How well do first-principles methods describe NbO (Pm-3m)?

### Formation energy
| source | value | notes |
|---|---|---|
| r2SCAN | -2.218 eV/atom | calculated |
| PBEsol | -2.124 eV/atom | calculated |
| SevenNet-0 (machine-learned potential) | -1.974 eV/atom | calculated |
| LDA | -2.446 eV/atom | calculated |
| r2SCAN+rVV10 | -2.264 eV/atom | calculated |
| PBE | -2.015 eV/atom | calculated |
| MACE-MPA-0 (machine-learned potential) | -2.078 eV/atom | calculated |
| expt. | -408.78 kJ/mol, or -2.1183 eV/atom | formation enthalpy, 298 K |

### Band gap
| source | value | notes |
|---|---|---|
| r2SCAN | 0.00 eV | calculated |
| optB88-vdW | 0.00 eV | calculated |
| PBEsol+DMFT | 0.00 eV | calculated |
| OFR2 | 0.00 eV | calculated |
| SCAN | 0.00 eV | calculated |
| rev-vdW-DF2 | 0.00 eV | calculated |
| r2SCAN+rVV10 | 0.00 eV | calculated |
| PBEsol | 0.00 eV | calculated |
| r2SCAN+D3(BJ) | 0.00 eV | calculated |
| HSE03 | 0.00 eV | calculated |
| LAK | 0.00 eV | calculated |
| HSE06 | 0.00 eV | calculated |
| LDA | 0.00 eV | calculated |
| PBE | 0.00 eV | calculated |
| expt. | 0 eV | NaCl type, a metal, no gap |